bare Ru(0001) surface, reaction Ru(EtCp)2 → C14H17Ru* + H* (by C-H scission; Ru(EtCp)2 = bis(ethylcyclopentadienyl)ruthenium) at a full inhibitor layer of 1,3-diisopropylimidazol-2-ylidene (bound by IiPr → C9H15N2* + ½ H2; 1.9 per nm²), A = 1.57 nm², P = 10 Pa by transition-state theory on optB88-vdW//r2SCAN+rVV10 (remark: not checked against measurements; with estimated vibrations) → Arrhenius E_a of the reaction from the adsorbed state at 250 °C 1.23 eV, base-10 logarithm of the unimolecular rate constant from the adsorbed state in s⁻¹ at 250 °C 0.9, log10 k_r (reverse reaction, k_r in s⁻¹) at 250 °C 8.8, log10 of the reactive sticking probability at 250 °C -9.8
a-SiO₂ with an OH site density of 4.1 sites/nm², reaction O-H* + TiI4 → O-TiI3* + HI at a full inhibitor layer of (dimethylamino)trimethylsilane (bound by SiMe3(NMe2) + H* → SiC3H9* + C2H7N; 2.8 per nm²), A = 1.45 nm², P = 10 Pa by transition-state theory on rev-vdW-DF2//r2SCAN+rVV10 (remark: not checked against measurements; one patch of a glass that a learned potential made; the slab has a lower form; with estimated vibrations) → Arrhenius E_a of the reaction from the adsorbed state at 400 °C 2.47 eV, base-10 logarithm of the unimolecular rate constant from the adsorbed state in s⁻¹ at 400 °C -6.8, log10 k_r (reverse reaction, k_r in s⁻¹) at 400 °C 7.3, log10 of the reactive sticking probability at 400 °C -22.1
bare TiN(100) slab, reaction [C5H8N]* + Ru(tmm)(CO)3 → [C5H8N]Ru(tmm)(CO)2* + CO (Ru(tmm)(CO)3 = tricarbonyl(trimethylenemethane)ruthenium) at a full inhibitor layer of pentanenitrile (bound by BuCN → C5H8N* + ½ H2; 2.8 per nm²), less one molecule per cell,, A = 1.78 nm², P = 10 Pa by transition-state theory on optB88-vdW//r2SCAN+rVV10 (remark: not checked against measurements; a higher saddle may lie on the way; an unconfirmed saddle; with estimated vibrations) → Arrhenius E_a of the reaction from the adsorbed state at 250 °C 2.11 eV, base-10 logarithm of the unimolecular rate constant from the adsorbed state in s⁻¹ at 250 °C -7.2, log10 k_r (reverse reaction, k_r in s⁻¹) at 250 °C 9.2, log10 of the reactive sticking probability at 250 °C -14.7
bare Cu(111) surface, reaction [C2H4S2]H* + Ru(EtCp)2 → [C2H4S2]Ru(EtCp)* + EtCpH (Ru(EtCp)2 = bis(ethylcyclopentadienyl)ruthenium) at a full inhibitor layer of 1,2-ethanedithiol (bound by ethanedithiol → C2H5S2* + ½ H2; 6.1 per nm²), less one molecule per cell,, A = 1.48 nm², P = 10 Pa by transition-state theory on rev-vdW-DF2//r2SCAN+rVV10 (remark: not checked against measurements; a higher saddle may lie on the way; an unconfirmed saddle; the reference layer relaxed to a lower form; with estimated vibrations) → Arrhenius E_a of the reaction from the adsorbed state at 250 °C 1.19 eV, base-10 logarithm of the unimolecular rate constant from the adsorbed state in s⁻¹ at 250 °C 2.4, log10 k_r (reverse reaction, k_r in s⁻¹) at 250 °C 2.6, log10 of the forward rate per site in s⁻¹ at 250 °C, ignoring the reverse reaction -5.6
amorphous Si3N4 with 4.3 NH2 and 4.3 NH per nm², reaction [C6H12BO2]* + Ru(tmm)(CO)3 → [C6H12BO2]Ru(tmm)(CO)2* + CO (Ru(tmm)(CO)3 = tricarbonyl(trimethylenemethane)ruthenium) at a full inhibitor layer of pinacolborane (bound by HBpin + H* → BC6H12O2* + H2; 1.7 per nm²), 1.16 nm² cell, gas at 10 Pa by transition-state theory on ωB97M-V//r2SCAN+rVV10 (remark: not checked against measurements; its edge-sharing tetrahedra may be unusually reactive; one patch of a glass that a learned potential made; the slab has a lower form; with estimated vibrations) → Arrhenius E_a of the reaction from the adsorbed state at 250 °C 1.85 eV, base-10 logarithm of the unimolecular rate constant from the adsorbed state in s⁻¹ at 250 °C -4.3, log10 k_r (reverse reaction, k_r in s⁻¹) at 250 °C 8.6, log10 of the reactive sticking probability at 250 °C -16.8
bare amorphous HfO2, reaction Hf(OtBu)4 → Hf(OtBu)3* + OtBu* (Hf(OtBu)4 = tetrakis(tert-butoxo)hafnium), 1.19 nm² cell, gas at 10 Pa by transition-state theory on optB88-vdW//r2SCAN+rVV10 (remark: r2SCAN+rVV10 missed its lab check on sticking probabilities; crowded by its periodic images; one patch of a glass that a learned potential made) → Arrhenius E_a of the reaction from the adsorbed state at 250 °C 0.44 eV, base-10 logarithm of the unimolecular rate constant from the adsorbed state in s⁻¹ at 250 °C 8.3, log10 k_r (reverse reaction, k_r in s⁻¹) at 250 °C 7.1, log10 of the forward rate per site in s⁻¹ at 250 °C, ignoring the reverse reaction 4.0
bare W(110) surface, reaction [C3H2N2]H* + HfCl4 → [C3H2N2]HfCl3* + HCl at a full inhibitor layer of imidazole (bound by imidazole → C3H3N2* + ½ H2; 6.1 per nm²), A = 1.48 nm², P = 10 Pa by transition-state theory on optB88-vdW//r2SCAN+rVV10 (remark: not checked against measurements; with estimated vibrations) → Arrhenius E_a of the reaction from the adsorbed state at 250 °C 2.29 eV, base-10 logarithm of the unimolecular rate constant from the adsorbed state in s⁻¹ at 250 °C -9.0, log10 k_r (reverse reaction, k_r in s⁻¹) at 250 °C 10.6, log10 of the reactive sticking probability at 250 °C -17.0